We ran r2SCAN meta-GGA on tetragonal P42/nmc ZrO2 with Cd substituting 6.25% of the cation sites and charge-compensating vacancies on 3.12% of the O sites (zero stress, one Zr30Cd2O62 special quasirandom structure (SQS)) (remark: not checked against measurements) and found that its average ion-clamped dielectric constant ε_∞ is 5.01. We ran r2SCAN meta-GGA on the (-212) twin grain boundary in monoclinic HfO2 (remark: not checked against measurements; may depend on the cell's size) and found that its grain-boundary energy, γ_GB is 1.406 J m⁻² and its volume expansion per unit grain boundary area is 0.27 angstrom. We ran r2SCAN meta-GGA on Cu_Sc at the Al3Sc(111)/α-quartz SiO2(0001) coincidence interface with O-terminated SiO2 (solute occupying an Sc site 1.2 Å from the interface plane, one per 0.87 nm², surface cells matched 3:4, rotated by 30°, SiO2 strained 1.7% and 1.7%) (remark: not checked against measurements; an idealized interface, with no sites tried inside the SiO2; the partner has distorted; a lower structure may exist; the solute relaxes over 1 Å off that site) and found that its energy change on moving the solute from a substitutional site in bulk Al3Sc to the segregation site is -0.75 eV. We ran HSE06 on r2SCAN geometries on 4H-SiC (P63mc) with Al on 1.56% of the Si sites (7.6×10²⁰ cm⁻³) (periodic array of neutral dopants, site beside 4 C (hexagonal), at the undoped r2SCAN lattice, site symmetry 3m, no spin-orbit coupling) (remark: not checked against measurements) and found that its calculated E_g (undoped host) is 3.136 eV. We ran harmonic transition-state theory on optB88-vdW//rev-vdW-DF2 on cyclo[CCHCHCHCH]* → cyclo[CCCHCHCH]* + H* on Al/Sc-terminated Al3Sc(111) (remark: the same calculation in rev-vdW-DF2 missed its lab check on barriers) and found that its base-10 logarithm of the forward reaction rate constant in s⁻¹ at 200 °C is 0.7, its base-10 logarithm of the forward reaction rate constant in s⁻¹ at 300 °C is 2.8, its base-10 logarithm of the forward reaction rate constant in s⁻¹ at 400 °C is 4.3 and its log10 k_b (s⁻¹ per site, unit coverages) at 300 °C is 0.8. When BH2N(CH3)2/Mo(321) is calculated with detailed balance with unit sticking on r2SCAN+rVV10//rev-vdW-DF2 (remark: the same calculation in rev-vdW-DF2 missed its lab check on binding energies), the log10 k_des (s⁻¹) at 200 °C is -10.3, the log10 k_des (s⁻¹) at 300 °C is -5.4 and the log10 k_des (s⁻¹) at 400 °C is -2.0. We ran r2SCAN+rVV10 on a stack of α-In2Se3-type Ga2Se3 (fourfold side up), α-In2Se3-type Ga2Se3 (fourfold side down) and α-In2Se3-type Ga2Se3 (fourfold side down) (bottom to top) in AcBbA BaAcB AbBcA stacking (stacking sequence read from the bottom up, capital letters denote anions) (remark: not checked against measurements; rough, as the gap is nearly or fully closed) and found that its distance between neighboring atomic planes at the interface of layers 1 and 2 from the bottom is 3.315 angstrom and its distance between neighboring atomic planes at the interface of layers 2 and 3 from the bottom is 3.254 angstrom. When one impact of a neutral 6.8 eV Xe atom on clean Pt(111) (45° off-normal incidence, aimed along a line 1.53 Å from one top-layer Pt atom and 1.54 Å from another, substrate temperature 0 K) is calculated with r2SCAN molecular dynamics (remark: not checked against measurements; one trajectory, not a mean), the Xe kinetic energy after reflection is 4.09 eV, the final-to-initial energy ratio of scattered Xe is 60.1 %, the Xe reflection angle (from the surface normal) is 57 ° and the angle through which the reflected Xe projectile is deflected from its original direction is 79 °. When N_O in low-density a-InGaZnO4 (5.53 g/cm³) (O site with Ga–O = 1.90 Å, Zn–O = 2.02, 2.12 Å and In–O = 2.11 Å before defect formation) is calculated with r2SCAN meta-GGA (remark: a learned potential made the glass; not checked against measurements, and a related check on crystals missed; a single hole may be bound too weakly; one site in one model), the effective two-electron correlation energy (U_eff) is -0.22 eV. When the silicon–mercury neutral-atom pair in isolation (zero of energy at infinitely separated atoms, lowest electronic state obtained) is calculated with scalar-relativistic ωB97M-V (remark: not checked against measurements), the interatomic potential energy U(r) at r = 0.6 Å is 906.5 eV, the interatomic potential energy U(r) at r = 0.7 Å is 543.2 eV, the interatomic potential energy U(r) at r = 0.8 Å is 339.9 eV, the interatomic potential energy U(r) at r = 0.9 Å is 213.3 eV, the interatomic potential energy U(r) at r = 1 Å is 133.9 eV and the interatomic potential energy U(r) at r = 1.1 Å is 84.89 eV. When the reaction CH3O3S* + H2 → MeSO3H + H* at a full inhibitor layer of methanesulfonic acid (bound by MeSO3H + OH* → CH3SO3* + H2O; 0.7 per nm²) on methyl-functionalized amorphous SiO2 (model of SiOCH) with 2.8 Si-CH3/nm² and 1.4 OH/nm² (surface cell area 1.45 nm²) is calculated with r2SCAN+rVV10 (remark: one patch of a glass that a learned potential made; the slab may have a lower form), the final-state (FS) bond length of the new H–Si bond is 1.47 angstrom. We ran rev-vdW-DF2 on HCHO adsorbed on Co/Si-terminated CoSi(100) and found that its ΔE_ZPE upon adsorption is 0.06 eV, its sum of net atomic Bader charges over the adsorbate is -0.93 e, its ΔΦ (after minus before adsorption) at one adsorbate per 1.17 nm² is 0.01 eV and its maximum harmonic vibrational wavenumber of the adsorbate is 2993 cm^-1. We ran r2SCAN meta-GGA on a Ga atom (with a share of the trapped electrons; neighbours O at 1.89, 1.97 and 1.99 Å; nearest metal Zn at 2.37 Å; 2.51 Å from the defect) at interstitial H (charge -1; as a hydroxyl; nearest metals Ga at 2.4 Å, Ga at 2.4 Å, Ga at 2.4 Å, Ga at 2.5 Å and Ga at 2.8 Å) in amorphous mixed oxide of indium, gallium and zinc in the atomic proportions 1:4:1 (remark: such values missed their lab check; a learned potential made the glass; it may ionize in a larger cell; metals trap two of the electrons, and in HSE06 such forms are almost never as stable as charge +1) and found that its ⁷¹Ga quadrupolar coupling constant C_Q is -28.6 MHz and its EFG asymmetry parameter η is 0.18. We ran optB88-vdW//rev-vdW-DF2 on MoOI3(ads) → MoI3(ads) + O(ads) on Si-terminated tetragonal MoSi2(112) (remark: the same calculation in rev-vdW-DF2 missed its lab check; the saddle has no imaginary mode on a rigid slab; further bonds break past the saddle) and found that its energy barrier for the surface reaction from the adsorbed initial state is 0.09 eV. We ran r2SCAN on r2SCAN+rVV10 geometries on a surface Rh atom (bonded to 9 Rh, and to 2 C of the adsorbate; 0.1 Å above the adsorbate-free surface's top heavy atom; one of 2 alike) beside intact adsorbed aniline on bare Rh(111) (coverage 1.01 per nm²) and found that its ground-state q_Bader(Rh) is 0.06 e and its net Bader charge of the core-ionized rhodium atom, core-hole charge included is -0.06 e. We ran TASK on r2SCAN geometries on aluminum-doped SiGe (F-43m) with a dopant concentration of 3.7×10²⁰ atoms/cm³ (1.56% of the germanium replaced) (ordered alloy, neutral dopants in a periodic supercell, undoped r2SCAN lattice parameters, without SOC) (remark: the same calculation in HSE06 missed its lab check) and found that its optical m* (undoped host, RBA, same hole density p) is 0.273 mₑ and its rigid-band unscreened plasma energy of the pristine host at equal hole density is 1.36 eV. When the gas-phase dissociative electron attachment e⁻ + SiMe(NMe2)3 → Si(NMe2)3⁻ + CH3 is calculated with B2GP-PLYP-D3(BJ)//ωB97X-D3(BJ) (remark: not checked against measurements), the thermochemical threshold at 0 K is 2.93 eV. When a Si dangling bond (backed by three O) with added Cl near the interface of SiO2 on Si0.75Ge0.25(110) strained to Si (4.3 Å deep in a-SiO2, measured from interface 2) is calculated with r2SCAN meta-GGA (remark: one site in one model; the site was built around H, so may be tight; a lower structure may be missing; not checked against measurements), the energy of reaction for passivation, with the atomic chemical potential fixed by Cl2 molecules and E_F at the centre of the Si0.75Ge0.25 band gap (negative if energy is released) is -3.51 eV and the passivation reaction energy (negative if exothermic) from HCl, releasing 1/2 H2 (Fermi level at mid-gap of Si0.75Ge0.25) is -2.54 eV. When the gas-phase reaction WF6 + SiH(NH2)3 → WHF5 + SiF(NH2)3 (second reactant: a molecular model of a hydride on nitride; surface modeled: silicon nitride) is calculated with ωB97X-D3(BJ), the length of the new tungsten–hydrogen bond in the first reaction product is 1.71 angstrom, the Mayer's bond order for the new tungsten-hydrogen bond in the first-listed product is 0.95, the q_W (Hirshfeld, product 1) is 0.91 e, the interatomic distance R(Si-F) of the newly created bond in the second product is 1.61 angstrom, the Mayer bond order of the new Si-F bond in the second product is 1.09 and the Hirshfeld charge of the silicon atom in the second product is 0.50 e. We ran r2SCAN+rVV10 on the reaction Al* + 3 F* + 2 Ga(NMe2)3(g) → Al vacancy + AlF(NMe2)2(g) + 2 GaF(NMe2)2(g) at a top Al atom (originally bonded to 2 O and 2 F) on a-Al2O3 with 7.2 F/nm² (1.11 nm² supercell) (remark: this method missed its lab check on which materials etch; one patch of a glass that a learned potential made; the surface is metastable, as it has a lower form) and found that its overall reaction energy per removed atom is 3.86 eV. When Ga-substituted AlN in the rocksalt structure (Ga cation-site fraction 16.7%) (zero stress, one Al40Ga8N48 special quasirandom structure (SQS)) is calculated with r2SCAN meta-GGA (remark: the same calculation in HSE06 missed its lab check), the calculated band gap (counting any defect levels) is 4.17 eV. We ran r2SCAN meta-GGA on the Ti_Ir–Ti_Ir defect pair in iridium (Fm-3m) (108-site cell, d_pair = 3.81 Å, site-to-site distance 3.85 Å, 4 host neighbors in common) and found that its change in relaxation volume upon pair formation is 0.1 Å^3, its largest shift in position of any host atom is 0.03 angstrom, its net Bader charge of titanium is 1.59 e, its shortest titanium-iridium distance is 2.70 angstrom and its displacement of Ti from the ideal lattice site is 0.02 angstrom. When GaMe3 adsorbed on fluorinated wurtzite ZnO(10-10), with 11.9 F per nm² (coverage 0.75 per nm², reacted: split into GaC2H6 (on F and O) and CH3 (on Zn), 1 Ga-C bond opened) is calculated with RPBE-D3//r2SCAN+rVV10 (remark: not checked against measurements; the surface is metastable, as it has a lower form; other products may be lower), the reactive adsorption energy from the gas (negative if exothermic) is -1.60 eV. When the decomposition AlHBr* → AlH* + Br* over Al-terminated γ-TiAl(110) is calculated with RPBE//rev-vdW-DF2, the energy barrier for the surface reaction from the adsorbed initial state is 0.27 eV.